Ti2AlN [P63/mmc], (10-10) surface, 12.8 Å film | HSE06 | computed band gap 0.00 eV; vs measured: bulk Ti2AlN (MAX phase, P63/mmc): band gap = 0 eV (a metal, no gap)
monoclinic Mo<sub>4</sub>S<sub>5</sub>Se<sub>2</sub>Te [Pm, #6], two-dimensional crystal, layer count 3 | HISS | computed band gap 0.97 eV
rhombohedral Sn<sub>6</sub>AuNi<sub>3</sub>(11-20) [R-3m, #166], film thickness 4.3 Å | v2-sregTM | computed band gap 0.00 eV
orthorhombic RhTi<sub>7</sub> [Immm, #71] | vdW-DF2 | computed band gap 0.00 eV
CaZrIr2Al [I-4m2], (100) surface, 8.4 Å film | r²SCAN | computed band gap 0.00 eV
tetragonal MoHfO<sub>4</sub>(110) [I4<sub>1</sub>/amd, #141], film thickness 5.3 Å | HSE06 (remark: doubtful: two programs disagree under PBEsol) | computed band gap 2.58 eV
La3GaSi [P21/m], (010) surface, 7.3 Å film | HSE06 | computed band gap 0.00 eV
rhombohedral Hf<sub>3</sub>C<sub>2</sub>(11-20) [R-3m, #166], film thickness 4.9 Å | HISS | computed band gap 0.00 eV
tetragonal RhRuZr<sub>4</sub>(101) [P4/mmm, #123], film thickness 15.6 Å | HSE06 | computed band gap 0.00 eV
VSiO<sub>3</sub>, (001)-oriented slab, ca. 10 Å thick, in the ordered crystal's own setting, outermost O sites occupied by S | r²SCAN | computed band gap 0.80 eV
monoclinic Sc<sub>6</sub>S<sub>2</sub>Se [C2/m, #12] | r²SCAN | computed band gap 0.00 eV
Cs2Cu2Cd2SeS3 [Cm] | evGW0@r²SCAN | computed band gap 3.33 eV
hexagonal CuNiLa<sub>2</sub>Ge<sub>2</sub> [P-6m2, #187] | HSE06 | computed band gap 0.00 eV
MnIr2Al3 [P4/mmm], (101) surface, 11.2 Å film | HSE12 | computed band gap 0.00 eV
Mg5LaY2 [I4/mmm] | HSE06 | computed band gap 0.00 eV
cubic manganese diantimonide(001) [Pa-3, #205], film thickness 6.5 Å | r²SCAN | computed band gap 0.00 eV
triclinic TaGaOCl4 [P1] | HSE06 | computed band gap 2.72 eV
orthorhombic CuPd<sub>2</sub>Ca<sub>2</sub>(100) [Immm, #71], film thickness 6.4 Å | HISS | computed band gap 0.00 eV
monoclinic Cd<sub>3</sub>ZnSSeTe<sub>2</sub> [Pm, #6] | HSE06 | computed band gap 1.39 eV
monoclinic Nb<sub>2</sub>TaV<sub>2</sub>C<sub>5</sub>(110) [C2/m, #12], film thickness 11.6 Å | HSE06 | computed band gap 0.00 eV
orthorhombic ZrSrBaS<sub>2</sub>Te<sub>2</sub> [Cmcm, #63] | GGA-PBEsol | computed band gap 0.00 eV
tetragonal CoRh<sub>2</sub>Cr(100) [I4/mmm, #139], film thickness 7.4 Å | HSE12s | computed band gap 0.00 eV
tetragonal Al<sub>5</sub>AgSe<sub>8</sub> [P-42m, #111] | PBE0 | computed band gap 2.87 eV
orthorhombic Zr<sub>2</sub>SrBaO<sub>6</sub> [Imm2, #44] | HSE06 | computed band gap 5.05 eV
orthorhombic Al<sub>6</sub>Au<sub>2</sub>Pd(001) [Immm, #71], film thickness 6.3 Å | GGA-PBEsol | computed band gap 0.00 eV
monoclinic Ga<sub>2</sub>In<sub>4</sub>Te<sub>3</sub>Se<sub>3</sub> [Cm, #8] | r²SCAN+rVV10 | computed band gap 0.60 eV
orthorhombic Rh<sub>2</sub>Ta(010) [Cmmm, #65], film thickness 11.9 Å | HSE06 | computed band gap 0.00 eV
monoclinic YAlO<sub>3</sub> [C2/m, #12] | HSE06 | computed band gap 5.69 eV
monoclinic HgCd<sub>2</sub>Mg<sub>2</sub>S<sub>5</sub> [Cm, #8] | OFR2 | computed band gap 1.41 eV
trigonal In<sub>6</sub>N<sub>5</sub>As [P31m, #157] | HSE12 | computed band gap 0.64 eV
orthorhombic ZnMgO<sub>2</sub>(100) [Pna2<sub>1</sub>, #33], film thickness 8.5 Å | HSE06 | computed band gap 3.65 eV; vs measured: Mg0.5Zn0.5O (alloy): band gap = 4.5 eV (film)
hexagonal Li<sub>2</sub>Ba<sub>2</sub>SbBi(11-20) [P-6m2, #187], film thickness 7.4 Å | HSE06 | computed band gap 0.62 eV